| crystal | symmetry | method | remark | formation energy from the elements [eV atom⁻¹] |
|---|---|---|---|---|
| rhombohedral zirconium oxide Zr3O2 | R-3c, no. 167 | MS-PBEl | doubtful: it includes the strain energy of another functional's geometry | -2.08 |
| tetragonal MnNiCu2 intermetallic | I-4m2, no. 119 | r2SCAN | - | -0.09 |
| trigonal Au3CuIn2Sn6 intermetallic | P-3m1, no. 164 | PET-MAD-S 1.6 (machine-learned potential) | - | -0.03 |
| t-lanthanum vanadate | - | r2SCAN | - | -3.33 |
| CdZn4Se4Te | I-4m2 | r2SCAN | - | -0.75 |
| Zr4SiGe7 | Cm | r2SCAN+SOC | - | -0.63 |
| orthorhombic Hf3TiIn intermetallic | Cmcm, no. 63 | r2SCAN+SOC | doubtful: it includes the strain energy of another functional's geometry | -0.10 |
| hexagonal ordered W0.25Mo0.75Ru | P-6m2, no. 187 | HSE06 | doubtful: it includes the strain energy of another functional's geometry | 0.12 |
| orthorhombic lanthanum platinum germanide LaPt2Ge | Cmcm, no. 63 | HSE06 | doubtful: it includes the strain energy of another functional's geometry | -1.15 |
| monoclinic ScAg3AsPO8 | Cm, no. 8 | PBEsol | - | -1.61 |
| Mg8ScPt6 | R-3 | PET-OMAD-S (machine-learned potential) | - | -0.73 |
| TaS3 | P21/m | LDA | doubtful: it includes the strain energy of another functional's geometry | -1.13 |
| tetragonal titanium chromium silicide TiCr5Si2 | P-4m2, no. 115 | MACE-MPA-0 (machine-learned potential) | - | -0.38 |
| GaAl2In3P3Sb3 | Pmm2 | LDA | doubtful: it includes the strain energy of another functional's geometry | -0.21 |
| triclinic ordered SrPt4Sb0.5P5.5 | P1, no. 1 | PET-OMat-S (machine-learned potential) | - | -0.77 |
| tetragonal scandium niobium silicide ScNb2Si2 | P4/mbm, no. 127 | r2SCAN | - | -0.77 |